Calculated properties

When AgCdZr6 [Pm-3, #200] is calculated with r²SCAN, the density is 7.339 g/cm³, the mean distance to the nearest neighbour is 2.855 Å, the lattice constant a is 5.579 Å and the mean distance from the Cd site to its 12 nearest neighbours is 3.124 Å.